Crystal  Symmetry  System  Method  Directionally averaged hole effective mass (harmonic mean) [m0]
WSSe  Pnma  two-dimensional crystal, number of layers: 3  rVV10  0.866
AlGaMgSe3Te  P1  -  mBJ  1.154
Al5PAsSb3  R3m  -  TPSS  0.244
NiSr4S6  R-3c  -  optPBE-vdW  0.727